Task: estimate the DFT-PBEsol result for polar orthorhombic (Pca21) ZrO2 with In on 6.25% of the cation sites and compensating vacancies on 1.56% of the O sites ((001) film at 0% biaxial strain, one quasi-random Zr30In2O63 cell, uniform polarization reversal with the polar and spacer layers swapping roles) (remark: the same calculation in r2SCAN+rVV10 missed its lab check; real films switch at far lower fields).
Answer: intrinsic coercive field from the maximum slope of the switching path, forward 7.9 MV/cm and homogeneous-switching coercive field from the path's steepest slope, backward 7.5 MV/cm

Task: estimate the DFT-r2SCAN result for polar orthorhombic (Pca21) Hf0.5Zr0.5O2 with Ba on 6.25% of the cation sites and Nb on 12.5% of the cation sites (stress-free, one quasi-random Hf13Zr13Nb4Ba2O64 cell, uniform polarization reversal with oxygen crossing the cation planes, through Pbcm) (remark: the same calculation in r2SCAN+rVV10 missed its lab check; real films switch at far lower fields).
Answer: intrinsic coercive field from the maximum slope of the switching path, forward 12.6 MV/cm and homogeneous-switching coercive field from the path's steepest slope, backward 15.1 MV/cm

Task: estimate the DFT-PBEsol result for HfO₂ (polar orthorhombic Pca2₁) doped with Sr on 6.25% of the cation sublattice and charge-balanced by vacancies on 3.12% of O sites (biaxially strained (0%) (111) film, single Hf₃₀Sr₂O₆₂ SQS, coherent polarization reversal, O-crossing path through Pbcm (cation planes traversed)) (remark: the same calculation in r2SCAN+rVV10 missed its lab check; real films switch at far lower fields).
Answer: intrinsic coercive field from the maximum slope of the switching path, forward 19.4 MV/cm and homogeneous-switching coercive field from the path's steepest slope, backward 18.4 MV/cm